Simulation summary

Crystal & Space group & Case & Method & Remark & Electron effective mass [electron masses] & expt. \\
\hline
ordered Hf0.5Ti0.5O2 & No. 115 & - & MS2 & doubtful & 1.16 & - \\
C7H3F2N & No. 11 & - & rVV10 & - & 2.29 & - \\
SnAgFrCl2F4 & No. 5 & +1.6% biaxial strain in (001), no Poisson relaxation & PBEsol & - & 0.63 & - \\
Na3TeF & No. 221 & biaxial ε_∥ = +1%, (001) plane & LDA & - & 0.22 & - \\
NbCuS3 & No. 12 & - & r2SCAN & doubtful: the gap is so narrow that the bands may be inverted & 0.61 & - \\
α-CdUO4 & - & biaxial ε_∥ = +3%, (0001) plane & HSE06 & doubtful & 3.43 & - \\
Sr2Nb2O7 & C2/m & - & MS2 & doubtful & 2.20 & - \\
WTeO6 & Cmmm & -1.6% biaxial strain in the (100) plane & PBEsol & - & 0.41 & - \\
ZrCaSeO6 & No. 149 & biaxial ε_∥ = +1.6%, (11-20) plane & r2SCAN & - & 0.58 & - \\
ordered Ga0.8Al0.2P & No. 160 & biaxial ε_∥ = +1.6%, (0001) plane & PBEsol & doubtful & 0.19 & - \\
Li6PO5I & No. 216 & +3% biaxial strain in (001), no Poisson relaxation & PBEsol & - & 0.50 & - \\
CI3F3Sn & C2/m & - & LDA & - & 1.17 & - \\
thiourea (CH4N2S) & Pnma & at 2 GPa & r2SCAN+D4 & - & 1.34 & - \\
ordered W0.5Mo0.5S0.25Se1.75 & No. 156 & - & GFN1-xTB (tight binding) & doubtful: it relaxed to a cell whose proportions differ from the given one's by over 8% & 0.99 & - \\
GaN & R3m & - & MVS & - & 0.19 & GaN (phase not stated): electron mass 0.2 m_e (isotropic, conduction band minimum) \\
SnPb3Se2Te2 & No. 99 & - & MS0 & - & 0.32 & - \\
MgCu2GeS2Se2 & No. 5 & - & LDA & - & 0.08 & - \\
Al7PAs2Sb4 & No. 160 & pressure: 6 GPa & mTASK & - & 0.32 & - \\
ordered Mo0.75W0.25Te2 & No. 44 & -0.8% [100] uniaxial strain & LDA & doubtful & 0.45 & - \\
GeBi2Te4 & No. 166 & -2.4% [11-20] uniaxial strain & TASK & - & 0.20 & - \\
Kr & Fm-3m & at 8 GPa & mBEEF & - & 0.38 & Kr (solid, Fm-3m) at ambient pressure: electron mass 0.5 m_e (from Wannier series of methyl iodide impurity, impurity absorption spectra) \\
In2BaO4 & No. 11 & - & r2SCAN & - & 0.34 & - \\
Hg2BeSSe2 & No. 36 & - & PBEsol & - & 0.06 & - \\
Al2TeO6 & P-31m & +3% biaxial strain in the (11-20) plane, other dimensions held & HLE16 & - & 0.30 & - \\
Zn3Hg2MgS6 & No. 8 & - & mBJ & - & 0.29 & - \\
Sc2PSbO8 & Cmmm & - & PBEsol & - & 0.37 & - \\
CuLiRbAs & No. 11 & biaxial ε_∥ = +1%, (001) plane & GLLB-SC & - & 0.43 & - \\
ordered MgS0.5Se0.25Te0.25 & No. 115 & - & HSE06 & - & 0.26 & - \\
Ga4In3P6As & No. 8 & -2.25% biaxial strain in (100), no Poisson relaxation & r2SCAN & doubtful & 0.21 & - \\
HfYNO2 & No. 24 & - & PBEsol & - & 0.54 & - \\
C14H8S6 & No. 14 & pressure: 4 GPa & rVV10 & - & 1.55 & - \\
cinnabar (mercury(II) sulfide) & - & pressure: 0.5 GPa & LDA & doubtful & 0.34 & HgS (β, F-43m) at ambient pressure: electron mass 0.028 m_e \\